{"compound": "trigonal Ga2AlInN2As2", "space_group": "P3m1", "method": "MACE-MPA-0 (machine-learned potential)", "ΔHf [eV per atom]": -0.13}